When holes in InS (R-3m) is calculated with r²SCAN with spin–orbit coupling, the thermoelectric power (TEP) at 300 K with doping of 1e+18 per cubic centimetre is 467 μV/K, the thermoelectric power (TEP) at 300 K with doping of 1e+19 per cubic centimetre is 272 μV/K, the thermoelectric power (TEP) at 300 K with doping of 1e+20 per cubic centimetre is 104 μV/K and the thermoelectric power (TEP) at 300 K with doping of 1e+21 per cubic centimetre is 25 μV/K.
When Sc<sub>3</sub>FeC<sub>4</sub> (Immm, orthorhombic) is calculated with r2SCAN meta-GGA, the vibrational free energy F<sub>vib</sub> at T = 50 K is 77 meV per atom, the vibrational free energy F<sub>vib</sub> at T = 100 K is 76 meV per atom, the vibrational free energy F<sub>vib</sub> at T = 200 K is 70 meV per atom, the vibrational free energy F<sub>vib</sub> at T = 298 K is 58 meV per atom, the vibrational free energy F<sub>vib</sub> at T = 600 K is -14 meV per atom and the vibrational free energy F<sub>vib</sub> at T = 1000 K is -164 meV per atom.